Relaxed structures from a DFT study of atomic H adsorbed on Si-terminated tetragonal MoSi2(112) precovered with 6.5 I per nm²

They can include metastable forms and reference structures, such as a clean host or a free molecule. Learned potentials proposed many of the starting structures, and made any amorphous part.

A slab (HI8Mo24Si60), relaxed in rev-vdW-DF2 with the first 48 atoms held:
93
Lattice="12.8556 0 0 -3.222 9.6417 0 0 0 25" pbc="T T F"
Si 3.178 3.18 6
Si 9.606 3.18 6
Si -0.039 6.394 6
Si 6.389 6.394 6
Si 3.172 9.608 6
Si 9.6 9.608 6
Si 5.609 2.397 6.673
Si 12.036 2.397 6.673
Si 2.392 5.611 6.673
Si 8.82 5.611 6.673
Si -0.825 8.825 6.673
Si 5.603 8.825 6.673
Mo 1.581 1.583 7.321
Mo 8.009 1.583 7.321
Mo 4.793 4.797 7.321
Mo 11.22 4.797 7.321
Mo 1.576 8.011 7.321
Mo 8.004 8.011 7.321
Si 3.982 0.769 7.968
Si 10.41 0.769 7.968
Si 0.765 3.983 7.968
Si 7.193 3.983 7.968
Si 3.977 7.197 7.968
Si 10.404 7.197 7.968
Si 3.196 3.199 8.641
Si 9.624 3.199 8.641
Si -0.02 6.413 8.641
Si 6.407 6.413 8.641
Si 3.191 9.627 8.641
Si 9.619 9.627 8.641
Mo 5.597 2.385 9.289
Mo 12.024 2.385 9.289
Mo 2.38 5.599 9.289
Mo 8.808 5.599 9.289
Mo -0.836 8.813 9.289
Mo 5.591 8.813 9.289
Si 1.57 1.571 9.937
Si 7.997 1.571 9.937
Si 4.781 4.785 9.937
Si 11.209 4.785 9.937
Si 1.564 7.999 9.937
Si 7.992 7.999 9.937
Si 4 0.787 10.609
Si 10.428 0.787 10.609
Si 0.784 4.001 10.609
Si 7.212 4.001 10.609
Si 3.995 7.215 10.609
Si 10.423 7.215 10.609
Mo 9.626 9.637 11.248
Mo 3.188 3.21 11.266
Mo 9.607 3.198 11.277
Mo -0.024 6.378 11.277
Mo 6.414 6.405 11.282
Mo 3.174 9.603 11.276
Si 5.657 2.333 11.867
Si 12.026 2.396 11.885
Si 8.805 5.626 11.9
Si 2.321 5.662 11.889
Si -0.807 8.818 11.869
Si 5.612 8.801 11.91
Si 1.588 1.596 12.494
Si 4.877 4.842 12.453
Si 7.99 1.589 12.737
Si 11.246 4.784 12.688
Si 8.028 8.047 12.659
Si 1.595 8.003 12.819
Mo 10.428 0.798 13.113
Mo 10.436 7.222 13.09
Mo 3.952 0.82 13.184
Mo 7.237 4.032 13.238
Mo 4.046 7.229 13.222
Mo 0.812 3.895 13.329
Si 9.597 9.511 13.844
Si 6.278 0.028 13.897
Si 9.676 3.133 13.851
Si 6.366 6.354 13.853
Si -0.11 6.612 13.855
Si 4.919 2.983 14.085
Si 3.086 4.814 14.052
H 7.36 7.402 14.432
Si -0.698 2.11 14.52
Si 9.268 5.449 14.472
Si -0.844 8.897 14.529
Si 5.371 9.312 14.478
Si 2.533 2.406 14.665
I 0.091 5.071 15.854
I 6.559 3.284 16.006
I 3.557 6.436 15.996
I 11.816 1.839 17.003
I 9.074 5.763 16.967
I -0.746 8.54 17.014
I 5.342 9.346 17.013
I 2.779 2.652 17.164

A slab (HI8Mo24Si60), relaxed in rev-vdW-DF2 with the first 48 atoms held:
93
Lattice="12.8556 0 0 -3.222 9.6417 0 0 0 25" pbc="T T F"
Si 3.178 3.18 6
Si 9.606 3.18 6
Si -0.039 6.394 6
Si 6.389 6.394 6
Si 3.172 9.608 6
Si 9.6 9.608 6
Si 5.609 2.397 6.673
Si 12.036 2.397 6.673
Si 2.392 5.611 6.673
Si 8.82 5.611 6.673
Si -0.825 8.825 6.673
Si 5.603 8.825 6.673
Mo 1.581 1.583 7.321
Mo 8.009 1.583 7.321
Mo 4.793 4.797 7.321
Mo 11.22 4.797 7.321
Mo 1.576 8.011 7.321
Mo 8.004 8.011 7.321
Si 3.982 0.769 7.968
Si 10.41 0.769 7.968
Si 0.765 3.983 7.968
Si 7.193 3.983 7.968
Si 3.977 7.197 7.968
Si 10.404 7.197 7.968
Si 3.196 3.199 8.641
Si 9.624 3.199 8.641
Si -0.02 6.413 8.641
Si 6.407 6.413 8.641
Si 3.191 9.627 8.641
Si 9.619 9.627 8.641
Mo 5.597 2.385 9.289
Mo 12.024 2.385 9.289
Mo 2.38 5.599 9.289
Mo 8.808 5.599 9.289
Mo -0.836 8.813 9.289
Mo 5.591 8.813 9.289
Si 1.57 1.571 9.937
Si 7.997 1.571 9.937
Si 4.781 4.785 9.937
Si 11.209 4.785 9.937
Si 1.564 7.999 9.937
Si 7.992 7.999 9.937
Si 4 0.787 10.609
Si 10.428 0.787 10.609
Si 0.784 4.001 10.609
Si 7.212 4.001 10.609
Si 3.995 7.215 10.609
Si 10.423 7.215 10.609
Mo 3.186 3.196 11.247
Mo 3.18 9.607 11.242
Mo 9.621 9.637 11.248
Mo 9.612 3.197 11.268
Mo -0.009 6.401 11.302
Mo 6.399 6.383 11.258
Si -0.801 2.397 11.871
Si 5.533 2.39 11.87
Si 8.832 5.602 11.863
Si 2.331 5.655 11.862
Si -0.828 8.84 11.872
Si 5.57 8.834 11.896
Si 4.983 4.726 12.549
Si 8.1 1.534 12.64
Si 1.608 1.619 12.625
Si 7.997 7.998 12.734
Si 1.641 8.063 12.67
Si 11.25 4.787 12.759
Mo 10.459 0.78 13.123
Mo 10.399 7.232 13.089
Mo 3.977 0.785 13.174
Mo 0.81 3.939 13.245
Mo 4.056 7.209 13.207
Mo 7.301 4.03 13.25
Si 9.686 3.124 13.845
Si 6.464 6.358 13.822
Si -0.167 6.74 13.822
Si 9.586 9.578 13.818
Si 3.129 4.946 13.957
Si 6.156 1.746 14.086
Si -0.761 2.303 14.493
Si 2.954 2.688 14.504
Si 9.167 5.531 14.469
Si 6.027 8.639 14.5
Si -0.997 9.048 14.531
Si 2.958 9.099 14.487
H 3.591 6.415 14.805
I 0.638 5.36 15.785
I 6.602 3.337 16.002
I 2.481 8.916 16.939
I 11.794 2.161 16.975
I 9.325 5.496 16.97
I 6.341 8.328 16.963
I -1.364 8.747 16.991
I 2.923 2.847 17.055

A slab (HI8Mo24Si60), relaxed in rev-vdW-DF2 with the first 48 atoms held:
93
Lattice="12.8556 0 0 -3.222 9.6417 0 0 0 25" pbc="T T F"
Si 3.178 3.18 6
Si 9.606 3.18 6
Si -0.039 6.394 6
Si 6.389 6.394 6
Si 3.172 9.608 6
Si 9.6 9.608 6
Si 5.609 2.397 6.673
Si 12.036 2.397 6.673
Si 2.392 5.611 6.673
Si 8.82 5.611 6.673
Si -0.825 8.825 6.673
Si 5.603 8.825 6.673
Mo 1.581 1.583 7.321
Mo 8.009 1.583 7.321
Mo 4.793 4.797 7.321
Mo 11.22 4.797 7.321
Mo 1.576 8.011 7.321
Mo 8.004 8.011 7.321
Si 3.982 0.769 7.968
Si 10.41 0.769 7.968
Si 0.765 3.983 7.968
Si 7.193 3.983 7.968
Si 3.977 7.197 7.968
Si 10.404 7.197 7.968
Si 3.196 3.199 8.641
Si 9.624 3.199 8.641
Si -0.02 6.413 8.641
Si 6.407 6.413 8.641
Si 3.191 9.627 8.641
Si 9.619 9.627 8.641
Mo 5.597 2.385 9.289
Mo 12.024 2.385 9.289
Mo 2.38 5.599 9.289
Mo 8.808 5.599 9.289
Mo -0.836 8.813 9.289
Mo 5.591 8.813 9.289
Si 1.57 1.571 9.937
Si 7.997 1.571 9.937
Si 4.781 4.785 9.937
Si 11.209 4.785 9.937
Si 1.564 7.999 9.937
Si 7.992 7.999 9.937
Si 4 0.787 10.609
Si 10.428 0.787 10.609
Si 0.784 4.001 10.609
Si 7.212 4.001 10.609
Si 3.995 7.215 10.609
Si 10.423 7.215 10.609
Mo 3.195 3.164 11.275
Mo 9.627 3.189 11.271
Mo -0.02 6.418 11.256
Mo 6.396 6.388 11.284
Mo 3.186 9.638 11.271
Mo 9.608 9.63 11.271
Si 5.544 2.433 11.875
Si 12.037 2.395 11.871
Si 2.399 5.605 11.866
Si 8.784 5.631 11.906
Si -0.83 8.825 11.88
Si 5.671 8.751 11.88
Si 8.131 1.643 12.491
Si 1.586 8.021 12.494
Si 1.601 1.566 12.706
Si 4.78 4.751 12.743
Si 11.239 4.798 12.718
Si 8.026 8.015 12.711
Mo 0.786 4.005 13.095
Mo 10.442 7.211 13.112
Mo 10.462 0.813 13.243
Mo 7.245 4.034 13.228
Mo 3.958 7.234 13.174
Mo 4.033 0.68 13.327
Si 0 6.315 13.841
Si 9.71 3.173 13.861
Si 3.096 3.38 13.851
Si 6.241 6.326 13.896
Si -3.184 9.56 13.852
Si 6.309 1.59 14.028
Si 4.923 9.391 14.092
H 7.347 7.399 14.314
Si -0.458 2.289 14.467
Si 9.221 5.47 14.473
Si 2.415 5.659 14.53
Si -0.725 8.562 14.517
Si 2.533 8.825 14.654
I 3.33 1.862 15.855
I 9.812 0.036 16.016
I 6.792 3.181 15.984
I -0.55 2.537 16.97
I 2.475 5.316 17.02
I 9.016 5.726 16.98
I -1.029 8.316 17.009
I 2.791 9.067 17.152

A slab (HI8Mo24Si60), relaxed in rev-vdW-DF2 with the first 48 atoms held:
93
Lattice="12.8556 0 0 -3.222 9.6417 0 0 0 25" pbc="T T F"
Si 3.178 3.18 6
Si 9.606 3.18 6
Si -0.039 6.394 6
Si 6.389 6.394 6
Si 3.172 9.608 6
Si 9.6 9.608 6
Si 5.609 2.397 6.673
Si 12.036 2.397 6.673
Si 2.392 5.611 6.673
Si 8.82 5.611 6.673
Si -0.825 8.825 6.673
Si 5.603 8.825 6.673
Mo 1.581 1.583 7.321
Mo 8.009 1.583 7.321
Mo 4.793 4.797 7.321
Mo 11.22 4.797 7.321
Mo 1.576 8.011 7.321
Mo 8.004 8.011 7.321
Si 3.982 0.769 7.968
Si 10.41 0.769 7.968
Si 0.765 3.983 7.968
Si 7.193 3.983 7.968
Si 3.977 7.197 7.968
Si 10.404 7.197 7.968
Si 3.196 3.199 8.641
Si 9.624 3.199 8.641
Si -0.02 6.413 8.641
Si 6.407 6.413 8.641
Si 3.191 9.627 8.641
Si 9.619 9.627 8.641
Mo 5.597 2.385 9.289
Mo 12.024 2.385 9.289
Mo 2.38 5.599 9.289
Mo 8.808 5.599 9.289
Mo -0.836 8.813 9.289
Mo 5.591 8.813 9.289
Si 1.57 1.571 9.937
Si 7.997 1.571 9.937
Si 4.781 4.785 9.937
Si 11.209 4.785 9.937
Si 1.564 7.999 9.937
Si 7.992 7.999 9.937
Si 4 0.787 10.609
Si 10.428 0.787 10.609
Si 0.784 4.001 10.609
Si 7.212 4.001 10.609
Si 3.995 7.215 10.609
Si 10.423 7.215 10.609
Mo 3.199 3.189 11.27
Mo 9.623 3.164 11.274
Mo -0.031 6.388 11.284
Mo 6.407 6.418 11.256
Mo 3.18 9.63 11.271
Mo 9.613 9.638 11.271
Si 5.61 2.395 11.871
Si 11.973 2.432 11.874
Si 2.356 5.631 11.906
Si 8.827 5.604 11.865
Si -0.757 8.751 11.878
Si 5.597 8.825 11.881
Si 1.703 1.642 12.492
Si 8.014 8.02 12.496
Si 8.027 1.565 12.706
Si 4.812 4.797 12.72
Si 11.207 4.75 12.744
Si 1.597 8.015 12.715
Mo 7.215 4.005 13.095
Mo 4.012 7.211 13.111
Mo 4.033 0.813 13.242
Mo 0.818 4.034 13.229
Mo 10.386 7.233 13.173
Mo 10.459 0.68 13.329
Si 9.527 3.364 13.849
Si 6.429 6.311 13.842
Si 3.283 3.171 13.86
Si -0.186 6.329 13.894
Si 3.244 9.559 13.853
Si -0.12 1.59 14.029
Si -1.502 9.389 14.092
H 0.919 7.41 14.308
Si 5.969 2.288 14.466
Si 2.796 5.469 14.474
Si 8.863 5.643 14.528
Si 5.711 8.551 14.519
Si 8.963 8.825 14.654
I 9.748 1.854 15.861
I 3.388 0.033 16.015
I 0.352 3.187 15.982
I 5.874 2.548 16.968
I 8.921 5.316 17.019
I 2.59 5.72 16.98
I 5.408 8.301 17.01
I 9.221 9.069 17.152

A slab (I8Mo24Si60), relaxed in rev-vdW-DF2 with the first 48 atoms held:
92
Lattice="12.8556 0 0 -3.222 9.6417 0 0 0 25" pbc="T T F"
Si 3.178 3.18 6
Si 9.606 3.18 6
Si -0.039 6.394 6
Si 6.389 6.394 6
Si 3.172 9.608 6
Si 9.6 9.608 6
Si 5.609 2.397 6.673
Si 12.036 2.397 6.673
Si 2.392 5.611 6.673
Si 8.82 5.611 6.673
Si -0.825 8.825 6.673
Si 5.603 8.825 6.673
Mo 1.581 1.583 7.321
Mo 8.009 1.583 7.321
Mo 4.793 4.797 7.321
Mo 11.22 4.797 7.321
Mo 1.576 8.011 7.321
Mo 8.004 8.011 7.321
Si 3.982 0.769 7.968
Si 10.41 0.769 7.968
Si 0.765 3.983 7.968
Si 7.193 3.983 7.968
Si 3.977 7.197 7.968
Si 10.404 7.197 7.968
Si 3.196 3.199 8.641
Si 9.624 3.199 8.641
Si -0.02 6.413 8.641
Si 6.407 6.413 8.641
Si 3.191 9.627 8.641
Si 9.619 9.627 8.641
Mo 5.597 2.385 9.289
Mo 12.024 2.385 9.289
Mo 2.38 5.599 9.289
Mo 8.808 5.599 9.289
Mo -0.836 8.813 9.289
Mo 5.591 8.813 9.289
Si 1.57 1.571 9.937
Si 7.997 1.571 9.937
Si 4.781 4.785 9.937
Si 11.209 4.785 9.937
Si 1.564 7.999 9.937
Si 7.992 7.999 9.937
Si 4 0.787 10.609
Si 10.428 0.787 10.609
Si 0.784 4.001 10.609
Si 7.212 4.001 10.609
Si 3.995 7.215 10.609
Si 10.423 7.215 10.609
Mo 3.198 3.19 11.257
Mo 9.623 3.171 11.276
Mo -0.034 6.391 11.273
Mo 6.411 6.426 11.254
Mo 3.17 9.627 11.264
Mo 9.615 9.64 11.271
Si 5.627 2.385 11.864
Si 11.965 2.449 11.887
Si 2.388 5.603 11.874
Si 8.835 5.61 11.868
Si -0.769 8.762 11.864
Si 5.592 8.836 11.875
Si 1.699 1.661 12.49
Si 8.004 8.031 12.494
Si 8.008 1.586 12.751
Si 4.786 4.819 12.762
Si 11.24 4.797 12.807
Si 1.569 8.015 12.769
Mo 7.206 4.02 13.086
Mo 3.994 7.214 13.105
Mo 4.04 0.808 13.241
Mo 0.834 4.018 13.226
Mo 10.379 7.247 13.185
Mo 10.459 0.686 13.322
Si 3.211 3.264 13.849
Si 9.511 3.42 13.846
Si 6.385 6.371 13.835
Si 3.227 9.638 13.839
Si -0.129 6.452 13.896
Si -0.125 1.593 14.041
Si -1.525 9.42 14.07
Si 5.555 2.688 14.45
Si 8.759 5.71 14.527
Si 2.237 5.985 14.455
Si 5.564 8.682 14.512
Si 8.934 8.825 14.658
I 9.751 1.901 15.85
I 3.348 0.077 15.999
I 0.337 3.226 15.988
I 5.651 2.835 16.954
I 8.878 5.342 17.012
I 2.195 6.082 16.982
I 5.325 8.348 17.002
I 9.177 9.084 17.157
